Simulation summary

Formula  Space group  System  Theory  Remark  Result
MnAsS4  C2/m  sheet, 1 layer  HSE06  -  mean density of states in a window of roughly ±0.2 eV centred on EF 0.143 states/eV per atom; near-EF spin polarization -9.38 %; highest spin moment of any atom 3.151 μ_B
YScTe  P4/nmm  (100) slab, film 8.4 angstroms in thickness  HSE06  -  mean density of states in a window of roughly ±0.2 eV centred on EF 0.668 states/eV per atom
MoCoNi2Si5  Imm2  (100) slab, film 3.8 angstroms in thickness  r2SCAN  -  mean density of states in a window of roughly ±0.2 eV centred on EF 0.699 states/eV per atom
MgPtIn  -  (110) film, about 11 Å thick  r2SCAN  -  mean density of states in a window of roughly ±0.2 eV centred on EF 0.470 states/eV per atom
TaWMo3  Cm  (010) slab, film 6.7 angstroms in thickness  r2SCAN  -  mean density of states in a window of roughly ±0.2 eV centred on EF 0.913 states/eV per atom
SrNi4Ga2  I4/mcm  (101) slab, film 13.1 angstroms in thickness  PBEsol  -  mean density of states in a window of roughly ±0.2 eV centred on EF 0.767 states/eV per atom
TlNi3O6  C2/m  -  BEEF-vdW  -  mean density of states in a window of roughly ±0.2 eV centred on EF 0.766 states/eV per atom
CoCu3  C2/m  (010) slab, film 7.4 angstroms in thickness  r2SCAN  -  mean density of states in a window of roughly ±0.2 eV centred on EF 0.544 states/eV per atom; near-EF spin polarization -28.89 %; highest spin moment of any atom 1.996 μ_B
Ni5Si2  Cccm  (010) surface, 11.0 Å film  HSE03  -  mean density of states in a window of roughly ±0.2 eV centred on EF 0.418 states/eV per atom
Mg2Rh3Ge2  R-3m  (10-11) slab, film 3.6 angstroms in thickness  WC  -  mean density of states in a window of roughly ±0.2 eV centred on EF 0.716 states/eV per atom
full-Heusler TiMn2Ge  -  (110) slab, film 6.1 angstroms in thickness  r2SCAN  doubtful  mean density of states in a window of roughly ±0.2 eV centred on EF 0.619 states/eV per atom; near-EF spin polarization -27.52 %; highest spin moment of any atom 2.975 μ_B
MgPt2Al  P4/mmm  -  HSE06  -  mean density of states in a window of roughly ±0.2 eV centred on EF 0.226 states/eV per atom; average band velocity magnitude at EF 8.868 10⁵ m/s
MoPd3  I4/mmm  (100) surface, 7.7 Å film  r2SCAN  -  mean density of states in a window of roughly ±0.2 eV centred on EF 0.939 states/eV per atom
Pd8AgZn2  -  thin (010)-oriented layer, film thickness ~10 Å, plane indexed on the ordered lattice  vdW-DF-cx  -  mean density of states in a window of roughly ±0.2 eV centred on EF 1.050 states/eV per atom
CaMg5Cu2  Immm  -  PBEsol  -  mean density of states in a window of roughly ±0.2 eV centred on EF 0.476 states/eV per atom
Ti3MoC4  R-3m  -  rev-vdW-DF2  -  mean density of states in a window of roughly ±0.2 eV centred on EF 0.295 states/eV per atom